DFT results

Si vacancy near the interface of SiO2 on the polar faces of 4H-SiC (model 4), within the 4H-SiC layer, 1.3 Å from its C-polar (000-1) face adjoining SiO2 at interface 2, site bonded to 4 C
functional: DFT (r2SCAN)
remark: one site in one model; shallow levels aren't counted; the defect moves or rebonds away from this site; includes a wider rearrangement of the stack
equilibrium charge state for EF = E_VBM of 4H-SiC: 2 e
stable defect charge in the n-type limit (EF = E_CBM) of 4H-SiC: -1 e